Task: estimate the ωB97M-V//r2SCAN+rVV10 result for the reaction O-H* + Hf(NO3)4 → O-Hf(NO3)3* + HNO3 at a full inhibitor layer of acetic acid (bound by AcOH + OH* → C2H3O2* + H2O; 6.7 per nm²), less one molecule per cell, on amorphous HfO₂ with 6.7 OH/nm² (1.19 nm² supercell) (remark: not checked against measurements; a surface atom is drawn up, over an unknown barrier; one patch of a glass that a learned potential made).
Answer: adsorbed-product state energy with respect to the isolated reactants -0.85 eV and reaction energy from the separated reactants to the separated products -0.34 eV

Q: What does RPBE//r2SCAN+rVV10 give for the reaction AlH3(NMe3) → AlH2(NMe3)* + H* (AlH3(NMe3) = trihydrido(trimethylamine)aluminium) on clean (100)-oriented TiN surface (1.16 nm² supercell) (remark: not checked against measurements; its electronic state is in doubt)?
A: The adsorbed-product state energy with respect to the isolated reactants is 0.35 eV.

Q: What does r2SCAN+rVV10 give for the reaction O-H* + Mo(MeCp)(CO)2(NO) → O-Mo(CO)2(NO)* + MeCpH (Mo(MeCp)(CO)2(NO) = dicarbonyl(methylcyclopentadienyl)(nitrosyl)molybdenum) at a full inhibitor layer of bis(dimethylamino)dimethylsilane (bound by SiMe2(NMe2)2 + H* → SiC4H12N* + C2H7N; 2.1 per nm²), less one molecule per cell, on amorphous SiO2 with 4.1 OH per nm² (1.45 nm² cell) (remark: not checked against measurements; one patch of a glass that a learned potential made; the reference layer relaxed to a lower form; the slab has a lower form)?
A: The adsorbed-product state energy with respect to the isolated reactants is 0.04 eV and the reaction energy from the separated reactants to the separated products is 1.27 eV.

Q: What does r2SCAN+rVV10 give for the reaction [C4H9S]* + SiH2I2 → I* + [C4H9S]SiH2I at a full inhibitor layer of butanethiol (bound by BuSH → C4H9S* + ½ H2; 6.1 per nm²) on bare W(110) surface (1.48 nm² supercell) (remark: not checked against measurements)?
A: The reaction energy from the separated reactants to the separated products is 0.51 eV.

Q: What does rev-vdW-DF2//r2SCAN+rVV10 give for the reaction Ru(PhEt)* + H2 → RuH(PhEt·H)* on amorphous MoO3 with 4.1 OH per nm² (a model of molybdenum's native oxide), carrying the product of Ru(PhEt)(Et-chd) → Ru(PhEt)* + Et-chd (1.46 nm² supercell) (remark: not checked against measurements; one patch of a glass that a learned potential made; the precursor's own reaction is doubtful)?
A: The adsorbed-product state energy with respect to the isolated reactants is 0.09 eV.